Relaxed structures from a DFT study of C on Si's site near the interface of SiO2 on 4H-SiC(1-100)

They can include metastable forms and reference structures, such as a clean host or a free molecule. Learned potentials proposed many of the starting structures, and made any amorphous part.

A periodic cell (C81H4O69Si111, charge +2), relaxed in HSE06:
265
Lattice="12.3112 0 0 0 10.0772 0 -0.1149 0.7693 25.09" pbc="T T T"
C 7.919 6.975 0.086
Si 7.642 5.065 0.167
Si 4.533 5.245 0.18
C 1.479 7.164 0.236
C 4.645 7.165 0.169
H 3.044 10.019 0.175
Si 10.734 5.056 0.343
Si 1.488 5.269 0.314
C 10.694 6.956 0.292
Si 6.1 2.667 1.149
Si 3.031 2.774 1.129
C 6.086 4.564 1.062
Si 12.303 2.633 1.168
C 9.156 4.507 1.159
C 12.302 4.527 1.176
C 3.041 4.669 1.196
Si 3.053 7.757 1.152
Si 6.106 7.796 1.159
Si 12.295 7.778 1.21
C 3.051 9.621 1.198
C 6.185 9.644 1.173
C 12.235 9.633 1.199
C 9.203 9.665 1.192
Si 9.189 2.66 1.252
Si 9.207 7.827 1.274
Si 4.586 0.203 2.042
C 1.534 2.082 2.039
C 4.556 2.095 2.014
Si 1.508 0.192 2.055
Si 7.666 0.195 2.12
Si 10.74 0.194 2.122
C 7.634 2.076 2.084
C 10.754 2.075 2.087
Si 6.112 5.202 2.891
Si 9.18 5.198 2.932
C 3.053 7.136 2.925
C 6.156 7.107 2.884
C 9.203 7.104 2.947
C 12.271 7.097 2.937
Si 3.045 5.245 2.959
Si 12.28 5.194 2.955
Si 1.514 2.708 3.827
Si 4.571 2.71 3.811
Si 7.653 2.706 3.848
C 1.509 4.599 3.843
C 4.585 4.601 3.811
C 7.645 4.596 3.811
C 10.728 4.595 3.822
Si 1.512 7.752 3.836
Si 4.587 7.759 3.813
C 1.5 9.636 3.823
C 4.597 9.642 3.81
Si 10.745 2.706 3.852
Si 7.66 7.746 3.851
Si 10.753 7.742 3.862
C 7.672 9.625 3.859
C 10.738 9.623 3.862
Si 3.045 0.192 4.711
Si 6.122 0.196 4.724
Si 12.284 0.193 4.737
C 3.043 2.086 4.703
C 6.112 2.086 4.697
C 9.202 2.085 4.723
C 12.284 2.087 4.716
Si 9.207 0.191 4.752
Si 1.5 5.232 5.625
Si 4.584 5.232 5.595
Si 7.656 5.23 5.603
Si 10.735 5.231 5.609
C 1.504 7.127 5.604
C 4.593 7.129 5.578
C 7.667 7.123 5.601
C 10.742 7.122 5.612
Si 3.038 2.716 6.481
Si 6.12 2.715 6.471
Si 9.208 2.716 6.504
Si 12.275 2.718 6.496
C 3.046 4.606 6.496
C 6.115 4.602 6.468
C 9.202 4.605 6.485
C 12.265 4.607 6.5
Si 3.049 7.753 6.49
Si 6.126 7.757 6.483
Si 9.207 7.756 6.503
Si 12.278 7.754 6.511
C -0.031 9.64 6.499
C 3.043 9.64 6.478
C 6.127 9.643 6.482
C 9.213 9.643 6.507
C 4.582 2.091 7.329
C 1.495 2.093 7.363
C 7.66 2.094 7.351
C 10.749 2.102 7.399
Si 1.505 10.277 7.383
Si 4.582 10.275 7.359
Si 7.668 10.28 7.374
Si 10.752 10.282 7.403
Si 6.114 5.24 8.24
C 6.135 7.132 8.24
Si 3.045 5.239 8.289
Si 9.205 5.244 8.27
Si 12.256 5.242 8.289
C 3.051 7.132 8.266
C 9.209 7.137 8.266
C 12.269 7.134 8.284
Si 1.484 2.716 9.139
Si 4.584 2.725 9.085
Si 7.659 2.728 9.122
C 7.65 4.614 9.092
Si 4.61 7.751 9.138
Si 7.669 7.769 9.141
C 4.588 9.634 9.116
C 7.676 9.654 9.134
Si 10.752 2.733 9.193
C 1.481 4.606 9.153
C 4.599 4.613 9.167
C 10.723 4.624 9.213
Si 1.506 7.762 9.156
Si 10.73 7.768 9.182
C 1.5 9.648 9.154
C 10.759 9.657 9.172
C 3.048 2.069 9.922
C 6.104 2.094 9.951
C 9.192 2.103 10.013
Si 3.056 10.25 10.013
Si 6.122 10.29 9.98
Si 9.215 10.299 10.031
C -0.016 2.119 10.117
Si -0.02 10.292 10.087
Si 7.64 5.26 10.837
Si 1.47 5.258 10.925
C 1.508 7.148 10.929
C 4.649 7.137 10.918
C 7.671 7.159 10.913
Si 4.634 5.245 10.982
Si 10.71 5.281 11.022
C 10.709 7.174 10.981
Si 3.034 2.725 11.625
Si 6.061 2.705 11.704
C 3.02 4.614 11.744
C 6.131 9.709 11.739
Si 9.207 2.715 11.785
C 6.198 4.579 11.846
C 9.111 4.594 11.778
Si 3.098 7.726 11.77
Si -0.037 7.787 11.809
Si 6.16 7.836 11.792
Si 9.169 7.849 11.834
C 3.073 9.597 11.792
C 9.219 9.723 11.81
Si -0.012 2.775 11.941
C 12.25 4.673 11.941
C -0.01 9.651 11.879
C 4.518 2.128 12.602
C 7.6 2.157 12.619
Si 4.592 10.312 12.648
Si 7.646 10.373 12.629
C 1.621 2.079 12.68
C 10.728 2.107 12.709
Si 1.577 10.25 12.704
Si 10.762 10.312 12.762
O 8.686 4.965 13.134
O 3.249 6.958 13.221
O 12.213 7.129 13.31
Si 2.959 5.371 13.447
O 6.359 7.526 13.415
Si 7.145 4.468 13.502
O 8.958 7.587 13.458
Si 0.054 5.54 13.63
H 10.648 2.482 13.738
O 7.305 2.86 13.862
O 2.144 2.55 13.959
Si 3.781 2.835 14.146
O 7.603 9.765 14.14
H 4.643 9.855 14.051
O 1.535 5.274 14.201
Si 7.637 8.141 14.239
O 1.762 9.75 14.234
O 3.99 4.468 14.319
O 10.837 9.808 14.315
O 6.62 5.152 14.844
O 11.352 5.156 14.848
O 4.275 2.232 15.536
Si 1.828 9.057 15.691
O 2.898 7.817 15.752
O 7.642 7.871 15.826
Si 11.225 9.473 15.848
O 0.286 8.608 15.992
Si 11.28 4.753 16.405
Si 6.213 5.238 16.389
O 10.87 3.222 16.588
O 5.268 6.534 16.572
O 9.97 8.739 16.556
O 11.469 0.741 16.669
O 2.35 10.147 16.784
Si 4.086 7.615 16.857
Si 4.255 2.965 16.983
O 7.816 5.23 16.992
O 5.569 3.93 17.067
O 10.01 5.649 17.07
Si 8.489 8.454 17.088
O 4.702 9.113 17.134
O 2.983 3.962 17.158
O 0.374 5.02 17.192
C 8.8 5.92 17.367
Si 11.658 2.096 17.46
O 0.907 2.512 17.541
Si 1.507 3.983 17.819
Si 3.652 10.223 17.762
O 4.208 1.663 17.963
O 8.594 7.032 18.003
O 7.734 9.559 17.979
O 3.302 7.158 18.201
O 11.149 2.032 18.965
O 8.744 3.853 19.074
O 3.267 9.621 19.226
O 1.728 4.273 19.389
Si 3.337 8.029 19.565
O 9.597 9.589 19.567
Si 8.008 10.002 19.561
O 7.796 1.462 20.014
O 4.754 7.677 20.24
Si 8.53 2.981 20.334
O 11.693 8.026 20.322
O 2.065 7.614 20.444
O 7.077 8.993 20.475
Si 11.285 2.05 20.569
Si 10.714 9.274 20.678
Si 1.176 4.26 20.903
O 11.6 10.582 21.006
O 0.166 3.017 21.097
O 0.425 5.685 21.132
Si 0.626 7.285 21.07
Si 6.089 7.862 21.102
O 9.875 2.499 21.176
O 6.841 6.439 21.29
O 7.815 3.946 21.537
O 9.733 8.892 21.921
O 2.433 4.08 21.958
Si 7.783 5.424 22.137
O 9.201 6.306 22.303
O 0.605 7.894 22.573
O 5.553 8.242 22.588
Si 9.383 7.76 22.941
O 2.964 8.912 23.136
Si 2.747 4.476 23.487
Si 1.421 8.777 23.627
Si 4.509 8.885 23.607
O 7.35 5.351 23.726
O 0.791 10.287 23.707
O 4.996 10.445 23.739
O 4.093 5.397 23.767
O 10.509 0.83 23.913
O 7.663 0.852 23.885
O 1.471 5.402 23.913
O 8.078 8.184 23.928
H 10.661 5.425 24.017
O 10.548 8.073 24.076
Si 11.999 1.03 24.564
Si 6.183 1.094 24.551
Si 9.086 1.202 24.593
O 2.865 3.247 24.583
O -0.092 2.643 24.78
O 5.969 2.694 24.765
O 9.09 2.812 24.833

A periodic cell (C81H4O69Si111, charge -2), relaxed in HSE06:
265
Lattice="12.3112 0 0 0 10.0772 0 -0.1149 0.7693 25.09" pbc="T T T"
Si 7.628 5.14 0.217
Si 4.527 5.255 0.192
C 7.763 7.045 0.21
C 1.495 7.166 0.243
C 4.608 7.17 0.171
H 3.034 10.018 0.178
Si 1.478 5.276 0.335
Si 10.743 5.123 0.374
C 10.742 7.016 0.368
Si 3.025 2.77 1.147
C 6.069 4.557 1.065
Si 3.06 7.75 1.144
Si 6.171 7.752 1.071
Si 12.291 2.634 1.179
Si 6.092 2.673 1.155
C 9.154 4.524 1.153
C 12.299 4.518 1.184
C 3.034 4.661 1.193
Si 9.216 7.741 1.208
Si 12.281 7.745 1.189
C 3.043 9.62 1.2
C 6.167 9.637 1.169
C 9.194 9.639 1.19
C 12.236 9.623 1.205
Si 9.185 2.682 1.251
Si 4.592 0.19 2.033
C 1.524 2.076 2.049
C 4.547 2.088 2.019
Si 1.5 0.182 2.055
Si 7.665 0.176 2.101
Si 10.723 0.172 2.11
C 7.628 2.074 2.084
C 10.741 2.066 2.09
Si 6.115 5.211 2.882
Si 9.178 5.206 2.928
C 3.06 7.13 2.921
C 6.156 7.107 2.858
C 12.291 7.092 2.941
Si 3.044 5.247 2.956
Si 12.287 5.196 2.956
C 9.215 7.099 2.953
Si 1.507 2.707 3.838
Si 4.564 2.706 3.812
Si 7.644 2.706 3.85
C 1.512 4.594 3.843
C 4.585 4.596 3.811
C 7.642 4.59 3.805
C 10.729 4.587 3.823
Si 1.517 7.742 3.824
Si 4.61 7.749 3.784
Si 7.67 7.73 3.813
Si 10.755 7.728 3.837
C 1.5 9.629 3.824
C 4.594 9.634 3.805
C 7.668 9.618 3.849
Si 10.736 2.7 3.85
C 10.738 9.614 3.858
Si 3.048 0.185 4.7
Si 6.121 0.187 4.709
Si 9.204 0.183 4.735
Si 12.28 0.185 4.726
C 3.037 2.077 4.707
C 6.1 2.078 4.697
C 9.193 2.076 4.723
C 12.272 2.08 4.719
Si 1.506 5.218 5.618
Si 4.588 5.232 5.591
Si 7.659 5.218 5.588
Si 10.742 5.23 5.605
C 1.52 7.117 5.601
C 4.605 7.124 5.564
C 7.677 7.115 5.585
C 10.757 7.117 5.602
Si 3.026 2.716 6.473
Si 6.117 2.714 6.461
Si 9.195 2.714 6.49
Si 12.274 2.717 6.487
C 3.053 4.602 6.495
C 6.12 4.597 6.464
C 9.207 4.599 6.481
C 12.269 4.602 6.5
Si -0.022 7.751 6.493
Si 3.065 7.75 6.474
Si 6.14 7.754 6.463
Si 9.217 7.753 6.481
C -0.026 9.637 6.493
C 3.048 9.637 6.474
C 6.131 9.64 6.474
C 9.215 9.638 6.498
C 4.574 2.09 7.333
Si 4.587 10.27 7.344
C 1.486 2.087 7.369
C 7.651 2.087 7.356
C 10.74 2.099 7.399
Si 1.509 10.269 7.368
Si 7.671 10.271 7.357
Si 10.753 10.276 7.384
Si 6.116 5.243 8.221
Si 9.224 5.246 8.247
C 6.153 7.13 8.231
Si 3.065 5.242 8.268
Si 12.26 5.244 8.271
C -0.025 7.13 8.276
C 3.069 7.132 8.257
C 9.225 7.134 8.254
Si 1.482 2.715 9.129
Si 4.582 2.729 9.084
Si 7.655 2.726 9.111
C 1.491 4.607 9.149
C 7.66 4.614 9.085
Si 1.522 7.763 9.13
Si 4.627 7.753 9.114
Si 7.685 7.771 9.115
C 4.601 9.635 9.112
C 7.688 9.652 9.13
Si 10.749 2.734 9.183
C 4.608 4.612 9.164
C 10.732 4.621 9.212
Si 10.745 7.771 9.153
C 1.512 9.646 9.151
C 10.77 9.658 9.165
C 3.041 2.067 9.918
C 6.101 2.092 9.949
C 9.187 2.105 10.009
Si 3.066 10.252 9.999
Si 6.137 10.291 9.967
Si 9.222 10.301 10.014
C -0.019 2.12 10.114
Si -0.007 10.295 10.07
Si 7.654 5.264 10.818
Si 1.482 5.26 10.906
C 4.667 7.134 10.908
C 1.526 7.15 10.918
C 7.69 7.162 10.904
Si 4.646 5.235 10.962
Si 10.72 5.276 11.004
C 10.728 7.172 10.97
Si 3.045 2.732 11.603
Si 6.054 2.714 11.682
C 3.029 4.618 11.742
Si 3.116 7.727 11.749
C 6.146 9.708 11.737
Si 9.209 2.717 11.767
C 6.214 4.587 11.842
C 9.121 4.598 11.775
Si -0.02 7.789 11.787
Si 6.176 7.838 11.774
Si 9.188 7.849 11.814
C 3.092 9.597 11.79
C 9.236 9.723 11.802
Si -0.011 2.775 11.918
C -0.048 4.675 11.937
C 0.005 9.651 11.874
C 4.519 2.129 12.601
C 7.6 2.16 12.605
Si 4.609 10.314 12.632
Si 7.659 10.378 12.602
C 1.625 2.083 12.663
C 10.731 2.108 12.702
Si 1.589 10.258 12.674
Si 10.775 10.313 12.738
O 8.704 4.963 13.141
O 3.258 6.962 13.216
O 12.23 7.134 13.303
Si 2.963 5.375 13.428
O 6.385 7.535 13.413
Si 7.156 4.469 13.476
O 8.987 7.593 13.454
Si 0.071 5.544 13.609
H 10.651 2.481 13.73
O 7.311 2.865 13.857
O 2.139 2.554 13.954
H 4.672 9.871 14.045
Si 3.776 2.841 14.122
O 7.634 9.781 14.13
O 1.546 5.284 14.209
Si 7.665 8.159 14.219
O 1.771 9.779 14.227
O 3.985 4.474 14.325
O 10.852 9.824 14.313
O 6.629 5.152 14.829
O 11.375 5.17 14.852
O 4.26 2.244 15.529
O 2.913 7.841 15.734
Si 1.841 9.08 15.668
O 7.667 7.894 15.818
Si 11.237 9.488 15.837
O 0.303 8.627 15.993
Si 11.288 4.763 16.402
Si 6.22 5.25 16.364
O 10.883 3.231 16.591
O 5.276 6.55 16.554
O 9.992 8.75 16.564
O 11.48 0.753 16.668
Si 4.096 7.633 16.838
O 2.363 10.16 16.776
Si 4.253 2.981 16.965
O 7.814 5.251 16.981
O 5.566 3.949 17.051
O 10.012 5.654 17.061
Si 8.503 8.475 17.088
O 4.717 9.129 17.119
O 2.985 3.977 17.17
O 0.374 5.028 17.209
C 8.803 5.929 17.369
Si 11.664 2.103 17.467
O 0.916 2.522 17.536
Si 1.509 3.991 17.835
Si 3.665 10.235 17.752
O 4.217 1.678 17.951
O 8.603 7.045 17.999
O 7.755 9.584 17.976
O 3.303 7.177 18.173
O 11.171 2.032 18.971
O 8.745 3.88 19.04
O 3.28 9.63 19.212
O 1.736 4.266 19.402
Si 3.336 8.032 19.554
O 9.582 9.604 19.596
Si 7.999 10.036 19.581
O 7.793 1.504 20.009
O 4.756 7.667 20.201
Si 8.527 3.06 20.326
O 2.031 7.623 20.377
O 11.66 8.047 20.361
O 7.026 9.033 20.447
Si 11.273 2.059 20.585
Si 10.662 9.278 20.754
Si 1.175 4.271 20.925
O 11.566 10.595 21.028
O 0.166 3.022 21.091
O 0.42 5.697 21.103
Si 0.612 7.304 21.078
Si 6.073 7.881 21.113
O 9.871 2.549 21.157
O 6.836 6.47 21.289
O 7.837 4.024 21.538
O 2.425 4.093 21.971
O 9.66 8.925 21.959
Si 7.801 5.498 22.19
O 9.192 6.385 22.337
O 0.658 7.894 22.562
O 5.473 8.26 22.553
Si 9.343 7.832 23.077
O 2.946 8.963 23.13
Si 2.736 4.485 23.519
Si 4.483 8.896 23.637
Si 1.417 8.782 23.662
O 0.763 10.286 23.699
O 5 10.452 23.73
O 4.082 5.4 23.764
O 7.334 5.405 23.756
O 10.497 0.848 23.91
O 7.654 0.884 23.879
O 1.454 5.403 23.92
O 7.982 8.204 23.919
O 10.628 8.064 24.046
H 10.669 5.482 24.05
Si 11.981 1.02 24.589
Si 6.18 1.094 24.572
Si 9.075 1.194 24.622
O 2.852 3.242 24.588
O -0.093 2.636 24.787
O 5.95 2.698 24.766
O 9.086 2.811 24.839

A periodic cell (C80H4O69Si112), relaxed in r2SCAN:
265
Lattice="12.3112 0 0 0 10.0772 0 -0.1149 0.7693 25.09" pbc="T T T"
Si 7.64 5.079 0.174
Si 4.529 5.219 0.162
C 7.768 6.998 0.158
C 1.501 7.144 0.228
C 4.606 7.132 0.162
H 3.046 9.99 0.159
Si 1.486 5.252 0.304
Si 10.756 5.092 0.356
C 10.747 6.979 0.354
C 6.078 4.527 1.046
Si 6.174 7.715 1.036
Si 6.1 2.641 1.12
Si 3.031 2.743 1.121
C 9.164 4.496 1.143
Si 3.064 7.724 1.123
C 6.179 9.603 1.142
Si 12.304 2.616 1.159
Si 9.197 2.654 1.225
C 0.001 4.5 1.178
C 3.038 4.635 1.181
Si 9.217 7.708 1.168
Si 12.285 7.723 1.161
C 3.054 9.594 1.185
C 9.203 9.609 1.166
C 12.245 9.603 1.184
Si 1.51 0.163 2.033
Si 4.604 0.167 2.008
C 1.535 2.054 2.033
C 4.559 2.065 2
Si 7.673 0.15 2.074
Si 10.733 0.151 2.087
C 7.639 2.046 2.057
C 10.753 2.046 2.075
C 6.157 7.085 2.844
Si 3.051 5.225 2.942
Si 6.115 5.186 2.867
Si 9.188 5.185 2.916
Si 12.291 5.178 2.947
C 3.06 7.113 2.913
C 9.212 7.082 2.933
C 12.291 7.079 2.93
Si 1.52 2.689 3.816
Si 4.578 2.689 3.792
Si 7.656 2.684 3.82
Si 10.749 2.685 3.833
C 1.519 4.579 3.844
C 4.59 4.58 3.805
C 7.649 4.572 3.801
C 10.736 4.573 3.82
Si 1.52 7.729 3.814
Si 4.611 7.731 3.771
Si 7.67 7.714 3.799
Si 10.753 7.713 3.822
C 1.51 9.617 3.815
C 4.604 9.62 3.794
C 7.674 9.603 3.836
C 10.743 9.602 3.847
Si -0.023 0.173 4.713
Si 3.057 0.171 4.691
Si 6.129 0.173 4.698
Si 9.209 0.169 4.723
C -0.022 2.071 4.713
C 3.052 2.068 4.702
C 6.117 2.067 4.69
C 9.204 2.067 4.715
Si 1.512 5.222 5.617
Si 4.592 5.221 5.582
Si 7.661 5.219 5.584
Si 10.742 5.22 5.597
C 1.519 7.116 5.601
C 4.603 7.117 5.565
C 7.671 7.111 5.582
C 10.752 7.111 5.6
Si -0.029 2.71 6.485
Si 3.049 2.707 6.474
Si 6.126 2.705 6.458
Si 9.21 2.708 6.489
C 3.057 4.598 6.504
C 6.122 4.592 6.47
C 9.206 4.597 6.487
C 12.273 4.599 6.503
Si -0.022 7.745 6.49
Si 3.065 7.743 6.476
Si 6.135 7.745 6.464
Si 9.213 7.745 6.478
C -0.022 9.634 6.49
C 3.055 9.632 6.475
C 6.132 9.633 6.474
C 9.215 9.634 6.496
C 4.593 2.085 7.339
C 1.503 2.091 7.366
C 7.663 2.089 7.357
C 10.753 2.099 7.396
Si 1.516 10.272 7.369
Si 4.594 10.266 7.356
Si 7.67 10.272 7.361
Si 10.756 10.278 7.382
Si 6.122 5.238 8.24
C 6.143 7.13 8.239
Si 3.057 5.238 8.294
Si 9.209 5.244 8.268
Si 12.265 5.243 8.287
C -0.024 7.136 8.276
C 3.069 7.133 8.27
C 9.218 7.138 8.257
Si 1.493 2.724 9.137
Si 4.598 2.724 9.095
Si 7.66 2.729 9.126
C 7.654 4.615 9.113
Si 1.523 7.767 9.15
Si 4.625 7.751 9.148
Si 7.677 7.769 9.13
C 4.6 9.636 9.132
C 7.676 9.655 9.133
Si 10.753 2.741 9.186
C 1.488 4.614 9.171
C 4.611 4.614 9.187
C 10.729 4.63 9.223
Si 10.747 7.774 9.159
C 1.514 9.655 9.15
C 10.764 9.665 9.161
C 3.058 2.078 9.937
C 6.112 2.096 9.985
C 9.194 2.113 10.02
Si 3.065 10.256 10.02
Si 6.133 10.286 10.006
Si 9.213 10.309 10.016
C -0.012 2.138 10.113
Si -0.011 10.309 10.065
Si 1.476 5.278 10.945
Si 7.641 5.267 10.864
C 4.668 7.144 10.945
C 1.53 7.166 10.934
C 7.689 7.166 10.907
Si 4.647 5.252 11.008
Si 10.717 5.297 11.036
C 10.742 7.188 10.96
Si 3.044 2.746 11.635
Si 6.071 2.709 11.746
Si 9.2 2.728 11.793
C 3.027 4.634 11.77
C 9.112 4.606 11.8
Si 3.112 7.74 11.792
Si -0.014 7.817 11.8
Si 6.193 7.821 11.825
Si 9.209 7.857 11.791
C 3.074 9.612 11.817
C 6.141 9.698 11.783
C 9.22 9.733 11.789
Si -0.015 2.817 11.935
C 6.208 4.586 11.905
C -0.002 9.678 11.853
C 12.248 4.715 11.988
C 4.517 2.131 12.638
C 1.611 2.119 12.655
C 7.608 2.138 12.661
C 10.732 2.137 12.688
Si 1.565 10.298 12.691
Si 4.595 10.312 12.678
Si 7.664 10.341 12.679
Si 10.762 10.348 12.699
O 8.704 4.947 13.191
O 3.262 6.982 13.26
O -0.041 7.204 13.321
O 6.465 7.449 13.435
O 9.082 7.55 13.401
Si 2.963 5.39 13.476
Si 7.161 4.475 13.599
H 10.654 2.479 13.729
Si 0.048 5.617 13.701
O 7.31 2.85 13.92
O 2.121 2.594 13.959
H 4.635 9.849 14.083
Si 3.761 2.847 14.169
O 1.541 5.308 14.244
O 7.671 9.666 14.173
O 10.813 9.871 14.245
O 4.007 4.482 14.338
Si 7.778 8.034 14.254
O 1.708 9.909 14.256
O 6.738 5.103 15.015
O 11.355 5.38 14.962
O 4.165 2.248 15.594
O 7.945 7.6 15.785
O 2.702 8.025 15.796
Si 1.732 9.343 15.761
Si 11.102 9.938 15.824
O 0.173 9.153 16.169
O 11.07 1.428 16.266
O 5.072 6.644 16.335
Si 6.064 5.356 16.462
Si 11.141 5.46 16.589
O 9.919 9.2 16.588
Si 3.972 7.743 16.791
O 2.326 10.392 16.852
Si 4.086 3.058 17.003
O 10.521 3.988 17.043
O 10.068 6.641 17.01
Si 8.995 7.957 16.994
O 5.368 4.034 17.083
O 2.83 4.088 17.09
O 4.631 9.228 17.105
Si 11.348 2.586 17.349
O 0.607 2.932 17.294
O 0.339 5.5 17.296
O 7.279 5.585 17.545
Si 1.363 4.282 17.757
Si 3.628 10.335 17.825
O 4.12 1.799 18.055
O 3.275 7.213 18.157
O 8.004 8.612 18.161
Si 8.217 5.017 18.708
O 11.066 2.06 18.838
O 8.087 3.434 18.964
O 1.668 4.312 19.348
O 3.29 9.636 19.264
O 9.066 5.913 19.588
Si 3.384 8.023 19.558
Si 8.127 9.545 19.553
O 9.748 9.566 19.555
O 7.765 1.095 19.947
O 4.835 7.628 20.13
O 11.833 8.053 20.277
Si 11.256 2.022 20.447
Si 8.303 2.627 20.392
O 2.166 7.54 20.476
O 7.198 8.723 20.612
Si 10.803 9.226 20.712
Si 1.137 4.261 20.877
O 9.791 2.432 20.987
O 0.071 3.045 20.995
O 11.634 10.606 20.96
O 0.417 5.685 21.142
Si 0.694 7.272 21.08
Si 6.085 7.661 21.144
O 6.701 6.171 21.322
O 7.763 3.777 21.506
O 2.381 4.024 21.937
O 9.791 8.802 21.896
Si 7.795 5.305 22.173
O 9.137 6.267 22.349
O 0.646 7.883 22.562
O 5.453 8.072 22.566
Si 9.357 7.744 23.016
O 2.959 8.927 23.113
Si 2.722 4.436 23.474
Si 1.429 8.764 23.643
Si 4.495 8.818 23.607
O 4.077 5.35 23.741
O 0.794 10.278 23.684
O 5.053 10.364 23.67
O 7.676 0.86 23.84
O 7.361 5.215 23.759
O 7.989 8.171 23.848
O 10.514 0.814 23.874
O 1.453 5.37 23.897
H 10.692 5.417 24.044
O 10.627 8.001 24.015
Si 6.193 1.046 24.531
Si 11.998 1.004 24.557
Si 9.094 1.161 24.59
O 2.847 3.204 24.567
O 5.945 2.652 24.736
O -0.09 2.624 24.765
O 9.109 2.782 24.813
